Calculated properties

DFT-HSE06 gives a (010) slab of Li2MgBr4 (Cmmm) (Br termination above 2 Li, from the bulk band edges) an E_vac − E_VBM of 7.71 eV.
r2SCAN+rVV10 with HSE06 band edges predicts that a vanadium-for-Mg substitution in MgZnSe2 (Cm) (site 2a at 0.25 0 0.74, in the growth that favours it most) has a midgap formation energy of 1.02 eV.